{"formula": "Bi2SSeTe", "case": "two-dimensional structure, both in-plane lattice constants changed by -1.5%", "xc": "PET-OMat-S (machine-learned potential)", "lowest optical phonon frequency at Γ (imaginary shown as negative) [cm⁻¹]": 40.46}
{"formula": "Nb4ZnPbC2", "sg": "P-6m2", "xc": "MACE-MPA-0 (machine-learned potential)", "lowest optical phonon frequency at Γ (imaginary shown as negative) [cm⁻¹]": 47.57}
{"formula": "phase III Na2SO4", "xc": "PET-OMat-S (machine-learned potential)", "lowest optical phonon frequency at Γ (imaginary shown as negative) [cm⁻¹]": 27.09}
{"formula": "monoclinic NbReGe2Si2", "sg": "Cm", "xc": "MACE-MPA-0 (machine-learned potential)", "lowest optical phonon frequency at Γ (imaginary shown as negative) [cm⁻¹]": 100.2}